Simulation summary

ordered Hf<sub>0.75</sub>Zr<sub>0.25</sub>O<sub>2</sub> (No. 111), -1.5% biaxial strain in the (001) plane by r2SCAN → average volume per atom 11 Å^3/atom
InScYN<sub>3</sub> (No. 156) by PBE → average volume per atom 13 Å^3/atom